## Sn_5 adsorbed on the (2×1) O/W(110) surface with 0.50 ML O in triply coordinated sites, lowest-energy isomer identified, without surface reaction
RPBE results
remark: the same calculation in r2SCAN+rVV10 missed its lab check; a larger cell may hold a lower, longer shape; the flat form isn't level
energy to detach one atom as an isolated adatom: 0.00 eV

## a 4-atom Zn cluster on Si(111), with one CH3 on each top Si atom, lowest form found, unreacted with the surface
DFT (PBEsol) results
remark: the same calculation in r2SCAN+rVV10 missed its lab check; may include a change of the surface itself
energy to detach one atom as an isolated adatom: 0.88 eV

## a 3-atom Mo cluster on bare monoclinic WO3(001), lowest form found, unreacted with the surface
DFT (PBEsol) results
remark: the same calculation in r2SCAN+rVV10 missed its lab check; an atom lies within the surface; may include a change of the surface itself; includes a change of depth between the clusters; rests on an intact structure that is metastable against reacting with the surface
energy to detach one atom as an isolated adatom: 0.02 eV

## Mn6 cluster adsorbed on monolayer MoSe2, lowest-energy isomer identified, without surface reaction
DFT (PBEsol) results
remark: the same calculation in r2SCAN+rVV10 missed its lab check; rests on an intact structure that is metastable against reacting with the surface; its magnetic state differs between methods
energy to detach one atom as an isolated adatom: 1.45 eV
energy to split into adsorbed clusters of 4 and 2 atoms: 2.76 eV
energy to split into adsorbed clusters of 3 and 3 atoms: 2.61 eV

## a 5-atom Ni cluster on bare wurtzite ZnO(10-10), lowest form found, unreacted with the surface
r2SCAN+rVV10 results
remark: this method missed its lab check; the intact adatom is only metastable; the program warned about an electronic state
energy to detach one atom as an isolated adatom: 1.43 eV